Calculated properties

Within harmonic transition-state theory on rev-vdW-DF2, the step RhH(CO)4* + H* → Rh(CO)4* + H2* on Rh(111) with a preadsorbed H coverage of 9.9 nm⁻² (in-plane cell area 1.01 nm²) (remark: this method missed its lab check on clean surfaces' barriers; an adsorbed state may be short-lived; it may split as it lands; the path may rise further; only an estimate, as no saddle converged; may be too fast, as any rise to the separated fragments isn't counted) is found to have a log10 of the forward reaction rate per site in s⁻¹ at unit coverages and 200 °C of 7.3, a log10 of the forward reaction rate per site in s⁻¹ at unit coverages and 300 °C of 8.5 and a log10 of the forward reaction rate per site in s⁻¹ at unit coverages and 400 °C of 9.4.